formula & case & theory & remark & minimum first-shell distance around P [Å] & maximum distance from P to its first-shell neighbors [Å] \\
\hline
cristobalite-type BPO4 & (110) biaxial strain, ε = +0.5% & r2SCAN & doubtful & 1.528 & 1.528 \\